When La2Ir3CuAl4 in C222 is calculated with r²SCAN+SOC, the electronic density of states near the Fermi level (within about 0.4 eV) is 0.635 states/eV per atom.
We ran vdW-DF3-opt1 on copper on the gold site (CuAu) in PdAuAg₆ intermetallic in P6̄m2, hexagonal (substituted fraction x = 1/6) and found that its electronic density of states near the Fermi level (within about 0.4 eV) is 0.273 states/eV per atom.